RbMnAsCl6 [#149] / HSE06 / magnitude of the largest Mn magnetic moment within atomic spheres: 4.50 μB
CaPd5Sn [#123] / r²SCAN / reflectance at a wavelength of 450 nm: 49 % / reflectance at a wavelength of 550 nm: 54 % / reflectance at a wavelength of 633 nm: 55 % / reflectance at a wavelength of 650 nm: 55 %
Y2Ni15Zn2 [#166] / r²SCAN / enthalpy of formation: -0.21 eV atom⁻¹
Hg3PuO2F6 [#65] / r²SCAN+rVV10 / zz component of the O electric-field-gradient tensor in its principal axis system: -17.6 ×10²¹ V/m² / quadrupole asymmetry parameter for oxygen: 0.21 / magnitude of e²qQ/h at the O site: 10.9 MHz / highest-frequency O NQR line: 3.24 MHz
C13H12F2N2O4 [#7] / r²SCAN+rVV10 / H–O nearest-neighbor distance: 0.97 Å / H–N nearest-neighbor distance: 1.01 Å / C–H nearest-neighbor distance: 1.08 Å / C–O nearest-neighbor distance: 1.23 Å / C–N nearest-neighbor distance: 1.33 Å / C–F nearest-neighbor distance: 1.35 Å
NaCa2PuO6 [P21/c] / r²SCAN+U / E_hull: 0.0 meV/atom / ρ: 5.41 g/cm³
Zr4CoPdP2 [Pm] / r²SCAN / stiffness coefficient c46: 8.8 GPa
Li2Pt(OH)6 [#147] / r²SCAN+rVV10 / stiffness coefficient c11: 108 GPa / stiffness coefficient c12: 33.8 GPa / stiffness coefficient c13: 25.2 GPa / stiffness coefficient c33: 85.0 GPa / stiffness coefficient c44: 28.2 GPa / stiffness coefficient c14: -0.2 GPa